At the TASK level, a near-interface oxygen vacancy in the a-HfO<sub>2</sub>/a-InGaZnO<sub>4</sub> stack with 2 Al substituted for 2 Hf next to the vacancy (d<sub>int</sub> = 0.0 Å (in a-HfO<sub>2</sub>, from interface #1)) (remark: one site in one model; one charge is only metastable; the glass itself may hold the carrier; the defect moves or rebonds away from this site; includes a wider rearrangement of the stack; involves a charge at which the stack's own anions bond to each other; an unsure charge correction; the same calculation in HSE06 missed its lab check) shows a transition level above valence band of amorphous InGaZnO4 (+2/0) of 0.11 eV.
According to TASK, interstitial O near the interface in model 2 of a-SiO<sub>2</sub> on a-InGaZnO<sub>4</sub> (defect bonded to 2 In and 1 Zn at q = +1 and to 2 In and 1 Zn at q = -2, located in amorphous InGaZnO<sub>4</sub> 4.0 Å from interface 2) (remark: one site in one model; a metastable level in HSE06; the glass itself may hold the carrier; the defect moves or rebonds away from this site; not converged with the cell's size; its depth differs with its charge; the same calculation in HSE06 missed its lab check) has a transition level above valence band of amorphous InGaZnO4 (-1/-2) of 0.28 eV.
According to r2SCAN meta-GGA, extra O atom at an interstitial site near the amorphous Al<sub>2</sub>O<sub>3</sub>/amorphous InGaZnO<sub>4</sub> interface (amorphous Al<sub>2</sub>O<sub>3</sub> layer, 0.9 Å away from interface 2, bonded to 2 oxygen when the charge is +2 and to 3 aluminum when it is -2) (remark: one site in one model; the glass itself may hold the carrier; not converged with the cell's size; the same calculation in HSE06 missed its lab check) has a transition level above valence band of amorphous InGaZnO4 (0/-2) of 1.24 eV.